When litharge (lead(II) oxide) is calculated with GW (G₀W₀@HSE06), the calculated widest DOS gap near the Fermi level E_F is 1.930 eV and the calculated gap between the highest occupied and lowest unoccupied levels is 1.930 eV. Experiment gives PbO (P4/nmm) a band gap of 1.9 eV (tetragonal, indirect).
When Cu substituting for Ni in Li2NiO3 (space group C2/m) (1 in 8) is calculated with HSE06, the calculated widest DOS gap near the Fermi level E_F is 1.657 eV, the calculated gap between the highest occupied and lowest unoccupied levels is 1.657 eV, the total magnetization of the cell is 1 μ_B and the largest local magnetic moment (spin contribution) is 0.485 μ_B.